First-principles data

| Formula | System | Functional | Remark | Result |
|---|---|---|---|---|
| amorphous In-Zn oxide (In:Zn = 1:2) | Zn atom (bonded to 4 O at 1.93 to 2.09 Å) (the higher in coupling of 2 such), defect-free, quenched sample 4 | LAK on r2SCAN geometries | such values missed their lab check; a learned potential made the glass | ⁶⁷Zn NMR quadrupolar coupling parameter C_Q 25.0 MHz |
| amorphous Ga-Zn oxide (Ga:Zn = 1:5) | Zn atom (bonded to 4 O at 1.94 to 2.03 Å), defect-free, quenched sample 6 | LAK on r2SCAN geometries | such values missed their lab check; a learned potential made the glass | ⁶⁷Zn NMR quadrupolar coupling parameter C_Q -16.8 MHz |
| amorphous In-Zn oxide (In:Zn = 1:3) | Zn atom (with a share of the trapped electrons; neighbours O at 1.94, 2.08 and 2.11 Å; nearest metal Zn at 2.45 Å; 2.38 Å from the defect) at interstitial H (charge -1; as a hydroxyl; nearest metals Zn at 2.4 Å, Zn at 2.4 Å, Zn at 2.7 Å, Zn at 2.8 Å and Zn at 2.9 Å) | HSE06 on r2SCAN geometries | such values missed their lab check; a learned potential made the glass; it may ionize in a larger cell; metals trap two of the electrons, and in HSE06 such forms are almost never as stable as charge +1; includes a lasting rearrangement of the glass | ⁶⁷Zn NMR quadrupolar coupling parameter C_Q -23.5 MHz; quadrupolar asymmetry parameter η$_Q$ 0.70 |
| amorphous Ga-Zn-O with Ga:Zn = 1:2 | Zn atom (bonded to 4 O at 1.88 to 2.12 Å), defect-free, quenched sample 3 | LAK on r2SCAN geometries | such values missed their lab check; a learned potential made the glass | ⁶⁷Zn NMR quadrupolar coupling parameter C_Q 30.0 MHz |
| amorphous In-Zn-O with In:Zn = 1:5 | Zn atom (bonded to 4 O; 2.41 Å from the defect) at interstitial H (charge -1; as a hydroxyl; nearest metals Zn at 2.4 Å, Zn at 2.4 Å, Zn at 2.6 Å, Zn at 2.8 Å and In at 2.9 Å) | HSE06 on r2SCAN geometries | such values missed their lab check; a learned potential made the glass; it may ionize in a larger cell; metals trap two of the electrons, and in HSE06 such forms are almost never as stable as charge +1 | ⁶⁷Zn NMR quadrupolar coupling parameter C_Q -19.8 MHz |
| amorphous In-Ga-Zn oxide (In:Ga:Zn = 1:3:6) | Zn atom (bonded to 5 O; 2.37 Å from the defect) at an O vacancy (charge +2; the missing O was bonded to 3 In and 1 Zn; nearest metals Zn at 2.4 Å, In at 2.4 Å, In at 2.5 Å, In at 2.7 Å and In at 2.9 Å) | LAK on r2SCAN geometries | such values missed their lab check; a learned potential made the glass; includes a lasting rearrangement of the glass | ⁶⁷Zn NMR quadrupolar coupling parameter C_Q 37.4 MHz |
| a-InGaZnO$_4$ (cooling rate 3 K/ps) | Zn atom (bonded to 4 O at 1.91 to 2.00 Å), defect-free, quenched sample 6 | r2SCAN with semicore states | such values missed their lab check; a learned potential made the glass | ⁶⁷Zn NMR quadrupolar coupling parameter C_Q -17.0 MHz |
| a-InGaZnO (In:Ga:Zn = 2:1:3) | Zn atom (bonded to 4 O; 2.75 Å from the defect) (the higher in coupling of 2 such) at interstitial H (charge +1; as a hydroxyl; nearest metals In at 2.5 Å, Zn at 2.6 Å, In at 2.6 Å, Zn at 2.7 Å and Zn at 2.8 Å) | r2SCAN | such values missed their lab check; a learned potential made the glass | ⁶⁷Zn NMR quadrupolar coupling parameter C_Q 18.8 MHz; quadrupolar asymmetry parameter η$_Q$ 0.35 |
| a-InGaZnO (In:Ga:Zn = 1:3:2) | Zn atom (bonded to 5 O; 3.83 Å from the defect) at interstitial H (charge -1; as a hydroxyl; nearest metals Ga at 2.4 Å, Zn at 2.4 Å, In at 2.7 Å, Ga at 3.0 Å and Ga at 3.0 Å) | r2SCAN | such values missed their lab check; a learned potential made the glass; metals trap two of the electrons, and in HSE06 such forms are almost never as stable as charge +1 | ⁶⁷Zn NMR quadrupolar coupling parameter C_Q -18.1 MHz; quadrupolar asymmetry parameter η$_Q$ 0.87 |